Computed values

1. BaPtIrO6 [P312]: r2SCAN meta-GGA bulk modulus B0 100 GPa
2. SrMn2Si2 [I4/mmm, no. 139]: r2SCAN meta-GGA bulk modulus B0 67 GPa
3. HfZr2Sb3 [Cmcm, no. 63]: r2SCAN meta-GGA bulk modulus B0 99 GPa
4. MgMnP2O7 [P-1]: r2SCAN+U bulk modulus B0 121 GPa
5. Mn2TaAl [Fm-3m]: r2SCAN meta-GGA bulk modulus B0 112 GPa
6. BaPdWO6 [P312, no. 149]: r2SCAN meta-GGA bulk modulus B0 97 GPa
7. Cs2Mg(SO4)2·6H2O [P2_1/c, no. 14]: r2SCAN meta-GGA bulk modulus B0 26 GPa
8. Ta4Nb3Rh [P4/mmm, no. 123]: r2SCAN meta-GGA bulk modulus B0 205 GPa
9. CoVSe2 [P-4m2, no. 115]: r2SCAN+rVV10 bulk modulus B0 32 GPa
10. Y2Te [C2/m, no. 12]: r2SCAN+rVV10 bulk modulus B0 58 GPa
11. ZnTi(SO4)3 [R3c, no. 161]: r2SCAN meta-GGA bulk modulus B0 69 GPa
12. Mn7GaN2 [P4/mmm, no. 123]: r2SCAN meta-GGA bulk modulus B0 121 GPa
13. Ta6W5Mo [Immm]: r2SCAN meta-GGA bulk modulus B0 254 GPa
14. Ru4Al13 [C2/m]: r2SCAN meta-GGA bulk modulus B0 142 GPa
15. Sr4OI6 [P6_3mc, no. 186]: r2SCAN+rVV10 bulk modulus B0 29 GPa
16. MgIn2GeO6 [R3]: r2SCAN meta-GGA bulk modulus B0 164 GPa
17. Tl3Cu3Ta2S8 [C2, no. 5]: r2SCAN+rVV10 bulk modulus B0 26 GPa
18. Sc2NiP [P2_1/m, no. 11]: r2SCAN meta-GGA bulk modulus B0 113 GPa
19. Pr2Be2GeO7 [P-42_1m, no. 113]: r2SCAN meta-GGA bulk modulus B0 157 GPa
20. LaCrO4(OH) [P2_1/c, no. 14]: r2SCAN meta-GGA bulk modulus B0 74 GPa
21. Zr4CuC2N [R-3m, no. 166]: r2SCAN meta-GGA bulk modulus B0 182 GPa
22. Ca2Ir3Al9 [Cmcm, no. 63]: r2SCAN meta-GGA bulk modulus B0 120 GPa
23. barium trimolybdate [P2_1/c, no. 14]: r2SCAN meta-GGA bulk modulus B0 51 GPa
24. Fe2CoPtN [P4/mmm]: r2SCAN meta-GGA bulk modulus B0 214 GPa